DFT results

DFT (PBEsol) run on AuSbSn [P4/nmm] finished: volume = 25.3 Å3/atom
HISS run on Fe7InCN [P42/mmc] (remark: doubtful: the cells may be in different spin or electronic states, so their differences needn't come from the stated change) finished: density of states within about 0.4 eV of the Fermi energy = 0.149 states/eV per atom, near-EF spin polarization = -34.96 %, largest on-site spin moment = 3.171 μB
HSE06+D3 run on Zr2TiPtS8 [P2/m], +3.6% uniaxial strain along [010], other dimensions held finished: avg. NN distance rNN = 2.474 Å, distance from titanium to the closest atom in its first coordination shell = 2.456 Å, first-shell Ti bond distance (max.) = 2.478 Å
r²SCAN+D3(BJ) run on AlGa3S2SeTe [P1], P1 configuration, 50% heteroatomic pairs finished: E_form = -0.69 eV atom⁻¹
PBEsol+DMFT run on C15 ZrFe2 [Fd-3m] finished: maximum dynamically screened moment of a d shell in the paramagnetic state = 0.779 μB, maximum instantaneous local moment of a d shell = 1.959 μB, m*/m_band = 1.908
DFT (PBEsol) run on CGa2V6 [I4/mmm] finished: volume = 12.6 Å3/atom
DFT (r2SCAN) run on BeCu2GeS4 [Aem2] finished: volume = 17.2 Å3/atom
DFT (r2SCAN) run on IrMoNi3Ru3 [P-4m2] finished: lowest zone-centre optic mode frequency (negative when imaginary) = 108.3 cm⁻¹
DFT (PBEsol) run on Co3N [P6322], +0.8% biaxial strain in the (10-10) plane finished: volume = 9.3 Å3/atom
PET-MAD-S 1.6 (machine-learned potential) run on CdGa4P4Se [R3m] finished: E_form = -0.53 eV atom⁻¹
hybrid DFT (HSE06) run on sodium yttrium oxide [R-3m] finished: electron band mass = 0.42 m_0
PBE0 run on selenium dioxide [P42/mbc], uniaxially strained by -1.2% along [100] finished: optical absorption threshold at 10 per micron = 6.165 eV, reflectivity at 589 nm = 10.36 %, refractive index n (λ = 589 nm) = 1.950, extinction coefficient at 589 nm = 0.000, refractive index n (λ = 193 nm) = 2.907, extinction coefficient at 193 nm = 0.427; vs experiment: unstrained SeO2 (P42/mbc): refractive index = 1.76 (at 589 nm)
PET-OMAD-S (machine-learned potential) run on CoGe8IrPd2 [C2], pressurized to 3 GPa finished: volume = 15.7 Å3/atom
DFT (PBEsol) run on FeV [P4/mmm] finished: density of states within about 0.2 eV of the Fermi energy = 1.059 states/eV per atom, average band velocity magnitude at EF = 3.747 10⁵ m/s, near-EF spin polarization = -13.28 %, largest on-site spin moment = 1.746 μB; vs experiment: FeV (Pm-3m): ordered moment = 0.9 μB (for Fe, ordered alloy, sublattice average, slight atomic disorder, neutron diffraction)
SevenNet-0 (machine-learned potential) run on BiGaCl6 [R-3] finished: c44 = 17.89 GPa, Voigt-Reuss-Hill Poisson ratio ν_VRH = 0.179, longitudinal acoustic velocity (polycrystalline average) = 2.993 km s⁻¹, polycrystalline shear wave velocity = 1.871 km s⁻¹, Debye temperature derived from elastic moduli = 203.8 K
DFT (r2SCAN) run on FeZn3O4 [Amm2], spins parallel finished: density of states within about 0.4 eV of the Fermi energy = 0.165 states/eV per atom, near-EF spin polarization = -83.39 %, largest on-site spin moment = 3.650 μB